Simulation summary

the gas-phase ligand exchange SiHCl(CH2CH3)2 + Zn(C2H5)2 → SiH(CH2CH3)3 + Zn(C2H5)Cl; ωB97X-D3(BJ); internuclear separation of the reacting Si–Cl bond in the first reactant: 2.07 angstrom; Mayer bond order of the first reactant's reacting silicon–chlorine bond: 1.09; Hirshfeld stockholder charge of the first reactant's silicon atom: 0.36 e; R_Zn–C (reacting bond in reactant 2): 1.96 angstrom; BO_Mayer(Zn–C) of the reacting bond in reactant 2: 0.97; Hirshfeld charge at the Zn center of the second reactant: 0.48 e
gas-phase ligand exchange between RuCl4 and SiH2Cl2 to form RuHCl3 and SiHCl3; ωB97X-D3(BJ); Si–Cl internuclear separation for the new bond in the second-listed product: 2.03 angstrom; Si-Cl Mayer BO (bond formed, product 2): 1.22; Hirshfeld partial charge q(Si) in the second product: 0.35 e